formula & symmetry & functional & result \\
\hline
ZnSiPSb & Cc, No. 9 & MACE-MPA-0 (machine-learned potential) & Voigt–Reuss–Hill shear modulus 29.64 GPa; polycrystalline Young's modulus (Hill) 77.63 GPa; largest normal-mode wavenumber at the simulation cell's Brillouin-zone center 409.7 cm^-1; ν_VRH 0.310; speed of sound (longitudinal, polycrystalline) 4.957 km/s; polycrystalline transverse sound velocity 2.602 km/s \\
NbTaAgLiO6 & R3, No. 146 & GGA-PBEsol & Voigt–Reuss–Hill shear modulus 55.50 GPa; polycrystalline Young's modulus (Hill) 145.9 GPa; c11 205.4 GPa; c12 85.59 GPa; c13 92.05 GPa; c33 231.8 GPa \\
YNiAgZn intermetallic & R3m, No. 160 & SevenNet-l3i5 (machine-learned potential) & Voigt–Reuss–Hill shear modulus 24.15 GPa; polycrystalline Young's modulus (Hill) 65.77 GPa; c11 129.7 GPa; c12 81.56 GPa; c13 66.07 GPa; c33 75.68 GPa \\
Zr3Ti3Sn2Si (zirconium titanium tin silicide) & P-62m, No. 189 & PET-OMAD-S (machine-learned potential) & Voigt–Reuss–Hill shear modulus 56.17 GPa; polycrystalline Young's modulus (Hill) 143.6 GPa; c11 176.9 GPa; c12 69.85 GPa; c13 85.62 GPa; c33 137.7 GPa \\
Ge3SnS3Se & R3m & PET-OMAD-S (machine-learned potential) & Voigt–Reuss–Hill shear modulus 25.38 GPa; polycrystalline Young's modulus (Hill) 64.11 GPa; c11 96.56 GPa; c12 25.13 GPa; c13 35.64 GPa; c33 44.79 GPa \\
Ga3InN2As2 & R3m, No. 160 & PET-MAD-S 1.6 (machine-learned potential) & Voigt–Reuss–Hill shear modulus 34.15 GPa; polycrystalline Young's modulus (Hill) 90.68 GPa; c11 118.5 GPa; c12 57.10 GPa; c13 67.23 GPa; c33 195.1 GPa \\
RbKTl2Cl4 (rubidium potassium thallium chloride) & P2/m, No. 10 & DFT-LDA & Voigt–Reuss–Hill shear modulus 9.88 GPa; polycrystalline Young's modulus (Hill) 26.27 GPa; ν_VRH 0.330; speed of sound (longitudinal, polycrystalline) 2.909 km/s; polycrystalline transverse sound velocity 1.466 km/s; θ_D^el 156.7 K \\
ScSb3STe5 & Pm, No. 6 & MACE-MPA-0+D3(BJ) (machine-learned potential) & Voigt–Reuss–Hill shear modulus 16.94 GPa; polycrystalline Young's modulus (Hill) 42.44 GPa; ν_VRH 0.253 \\
In4AlSb5 (indium aluminum antimonide) & R3m, No. 160 & GGA-PBEsol & Voigt–Reuss–Hill shear modulus 21.78 GPa; polycrystalline Young's modulus (Hill) 56.16 GPa; c11 77.22 GPa; c12 30.26 GPa; c13 25.44 GPa; c33 82.80 GPa \\
Hg6S5Se & C222, No. 21 & PET-OMat-S+D3(BJ) (machine-learned potential) & Voigt–Reuss–Hill shear modulus 16.14 GPa; polycrystalline Young's modulus (Hill) 44.03 GPa; ν_VRH 0.364; speed of sound (longitudinal, polycrystalline) 3.163 km/s; polycrystalline transverse sound velocity 1.464 km/s; θ_D^el 164.7 K \\
SrLaPd6Au4 & Immm & GGA-PBEsol & Voigt–Reuss–Hill shear modulus 54.40 GPa; polycrystalline Young's modulus (Hill) 143.7 GPa; largest normal-mode wavenumber at the simulation cell's Brillouin-zone center 240.0 cm^-1; energy relative to the composition-weighted average of SrPd3Au2 and LaPd3Au2 in their P6/mmm forms -5.468 meV/atom; ν_VRH 0.320; speed of sound (longitudinal, polycrystalline) 4.137 km/s \\
WPtRh & P4/nmm & PET-OMat-S (machine-learned potential) & Voigt–Reuss–Hill shear modulus 98.47 GPa; polycrystalline Young's modulus (Hill) 260.4 GPa; c11 437.8 GPa; c12 113.9 GPa; c13 184.9 GPa; c33 353.0 GPa \\
MgBe2ZnS4 & P-42m & PET-OMat-S (machine-learned potential) & Voigt–Reuss–Hill shear modulus 37.24 GPa; polycrystalline Young's modulus (Hill) 95.76 GPa; c11 105.7 GPa; c12 54.93 GPa; c13 57.57 GPa; c33 119.8 GPa \\
Ag2BeI3Br & Cm, No. 8 & PET-OMAD-S (machine-learned potential) & Voigt–Reuss–Hill shear modulus 5.57 GPa; polycrystalline Young's modulus (Hill) 14.93 GPa; largest normal-mode wavenumber at the simulation cell's Brillouin-zone center 475.6 cm^-1; energy relative to the composition-weighted average of BeAg2I4 and BeAg2Br4 in their I-42m forms 0.382 meV/atom; ν_VRH 0.341; speed of sound (longitudinal, polycrystalline) 2.139 km/s \\
InCuSn intermetallic & F-43m, No. 216 & PET-OMat-S (machine-learned potential) & Voigt–Reuss–Hill shear modulus 18.84 GPa; polycrystalline Young's modulus (Hill) 51.35 GPa; c11 93.93 GPa; c12 46.83 GPa; c44 16.22 GPa; ν_VRH 0.363 \\
ScNiRhSi2 (scandium nickel rhodium silicide) & I-4m2, No. 119 & SevenNet-l3i5 (machine-learned potential) & Voigt–Reuss–Hill shear modulus 46.44 GPa; polycrystalline Young's modulus (Hill) 126.6 GPa; c11 196.4 GPa; c12 121.2 GPa; c13 128.8 GPa; c33 243.9 GPa \\